hexagonal Er1 In1 Zn1 (P6₃mc, #186) / r2SCAN (remark: 4f moments left out) / net magnetic moment μ: 0.00 μB per atom